* Heusler Ru₂TiSn: DFT-r2SCAN incompressibility 225 GPa